{"formula": "Fe5Ni3", "sg": "Cmmm", "case": "(001) surface, ending in Fe3Ni over Fe2Ni2", "xc": "r²SCAN", "work function [eV]": 4.8}